r²SCAN+rVV10 predicts that the etch step (*Si)GeH2(OH) + HF(g) → *SiH + GeH2F(OH)(g) (HF breaking the last Ge-Si back bond) on Si(111) with a full layer of H, one on each top Si atom (simulation cell with a 1.15 nm² cross-section parallel to the surface) (remark: this method missed its lab check on barriers) has an intrinsic activation energy (relative to the adsorbed reactant) of 1.95 eV, a saddle-point energy relative to the separated reactants of 1.39 eV and an energy barrier of the back reaction from the adsorbed products of 1.87 eV. optB88-vdW//r²SCAN+rVV10 predicts that the reaction SiCl4 → SiCl3* + Cl* on dried amorphous SiO2, with strained, exposed Si and 1.4 free OH per nm² (1.45 nm² cell) (remark: r2SCAN+rVV10 missed its lab check on barriers; one patch of a glass that a learned potential made; the slab has a lower form) has an E_a from the adsorbed state of 1.09 eV and a ΔE‡ relative to the separated reactants of 0.35 eV.